Computed values

Sc3TaC2N2 (R-3m), gap: HSE06, wavelength: 248, period: 100, width: 30, height: 150
functional: an index that was given by hand
remark: with an index that was given by hand
wire-grid transmittance at 248 nm: 41 %
film's refractive index n at 248 nm: 2.79
film's extinction coefficient k at 248 nm: 1.60